Formula	Case	Theory	Remark	Result
an isolated pair of neutral S and Cd atoms	lowest electronic state found	scalar-relativistic r2SCAN	-	highest occupied molecular orbital energy at a separation of 1.2 Å -6.85 eV; highest occupied molecular orbital energy at a separation of 1.3 Å -6.69 eV; highest occupied molecular orbital energy at a separation of 1.4 Å -6.56 eV; highest occupied molecular orbital energy at a separation of 1.5 Å -6.42 eV; highest occupied molecular orbital energy at a separation of 1.6 Å -6.28 eV; highest occupied molecular orbital energy at a separation of 1.8 Å -5.99 eV
vacant N site near the boundary between Al₂O₃ and GaN(0001)	depth 0.9 Å in GaN, interface 2 = N-polar (0001̄) GaN meeting Al₂O₃, 1 Al + 3 Ga nearest neighbours	HISS	one site in one model; shallow levels aren't counted	charge state with minimum formation energy at the GaN VBM 3 e; stable charge state for the Fermi level at the GaN conduction band minimum 0.00 e
the aqueous cleavage of the Si-N bond of Si(NH2)2(OH)-NHSiH3 (a cluster model of silicon nitride) by acetic acid	3 further explicit waters, etchant at 1 mol/L, associative path	LC-ωPBE-D3(BJ)/SMD//B3LYP-D4	this method missed its lab check	ΔG (separated reactants → TS4, Si–O bond forms, T = 25 °C) 1.0 kJ/mol; ΔG of adduct intermediate IM4 with respect to the separate reactants at 25 °C -29.2 kJ/mol; Gibbs energy change from the isolated reactants to the fifth transition state (H transfer) at 25 °C 5.1 kJ/mol; relative free energy ΔG of the adduct IM5 at 25 °C (separated reactants taken as zero) 2.5 kJ/mol; Gibbs energy of the sixth transition state relative to the separated reactants (H transfer, 25 °C) 7.1 kJ/mol; ΔG(isolated reactants → adduct IM6) at 25 °C 2.8 kJ/mol
gaseous MoO2(NHSi(OSiH3)3)Br	-	ωB97X-D3(BJ)	-	total dipole moment 3.37 D
zircon (ZrSiO₄)	pair made of a H interstitial and a H interstitial, lowest-energy configuration for each charge state	DFT (r2SCAN)	the pair may not be bound; not checked against measurements	transition level ε(−2/0) measured from the VBM 4.77 eV; pressure coefficient of ε(0/-2) − EV 10 meV/GPa; d(EC − ET)/dp, 0/-2 level 18 meV/GPa
aqueous cleavage of the B-O bond of [B(OH)2(OOH)-OH]⁻ by H2O2 (keeping its O-O bond)	dissociative route in 1 M etchant with 3 extra explicit solvent waters	r2SCAN-D4/SMD//B3LYP-D4	this method missed its lab check; the change with temperature is unreliable	log10 of the Eyring rate constant per bond (s⁻¹) at 80 °C and 1 M etchant 4.5
the reaction Mo(NH2)I4* + H* → Mo(NH2)I3* + HI* on Mo/N-terminated β-Mo2N(001)	-	rev-vdW-DF2	this method puts whole depositions too far uphill; the program warned about an electronic state; close to its periodic image, so may depend on the cell's size	reaction energy for separately adsorbed reactants and products 1.04 eV
bare Ir(111) slab	O atom (bonded to Mo, and to Ir of the surface) of intact adsorbed MoO2Cl2, at a coverage of 0.98/nm²	PBEsol ΔSCF on r2SCAN+rVV10 geometries	its lab check passed, but had no case like this; partly dissociated, with a bond stretched by over 18%; at best metastable, as a reacted form is lower	O 1s BE (vs. EF, one-point calibration to experiment) 529.90 eV